{"formula": "(001)-oriented MnP-type NiSi surface", "sg": "Pnma", "case": "11.0 Å slab", "xc": "GGA-PBEsol", "mean nearest-neighbour (NN) spacing [Å]": 2.260, "slab thickness between the outermost nuclei [Å]": 9.578, "shortest interatomic distance [Å]": 2.225}
{"formula": "Ru2Rh", "sg": "Cmcm", "case": "(001) surface, 4.3 Å film", "xc": "GGA-PBEsol", "mean nearest-neighbour (NN) spacing [Å]": 2.514, "slab thickness between the outermost nuclei [Å]": 2.147, "shortest interatomic distance [Å]": 2.480}